Computed values

When PdSnS₄ (C2/m, monoclinic) is calculated with r2SCAN+rVV10, the C11 is 40.5 GPa, the C12 is 20.2 GPa, the C13 is 19.6 GPa, the C22 is 153 GPa, the C23 is 40.3 GPa and the C33 is 147 GPa.